r2SCAN predicts that substitutional Cu (Cu_Zr) in the off-centre configuration in orthorhombic ZrSi2 (zirconium disilicide) [Cmcm, no. 63] (remark: not checked against measurements) has a formation energy relative to that of Cu's most stable site (extreme Zr-rich limit, where a native defect costs no energy) of 4.00 eV, a formation energy relative to that of Cu's most stable site (extreme Si-rich limit, where a native defect costs no energy) of 0.00 eV and a formation energy relative to that of Cu's most stable site (chemical potentials midway between their two extremes) of 1.65 eV.
PBEsol gives Cu on the Si site (Cu(Si)) in tetragonal WSi2 (tungsten disilicide) [I4/mmm, no. 139] (remark: not checked against measurements) a formation energy relative to that of Cu's most stable site (extreme W-rich limit, where a native defect costs no energy) of 0.00 eV, a formation energy relative to that of Cu's most stable site (extreme Si-rich limit, where a native defect costs no energy) of 2.30 eV and a formation energy relative to that of Cu's most stable site (chemical potentials midway between their two extremes) of 0.00 eV.
RPBE gives Cu on the Ni site (Cu(Ni)) in trigonal Ni2Al3 [P-3m1, no. 164] (remark: not checked against measurements) a formation energy relative to that of Cu's most stable site (extreme Ni-rich limit, where a native defect costs no energy) of 0.14 eV, a formation energy relative to that of Cu's most stable site (extreme Al-rich limit, where a native defect costs no energy) of 0.00 eV and a formation energy relative to that of Cu's most stable site (chemical potentials midway between their two extremes) of 0.00 eV.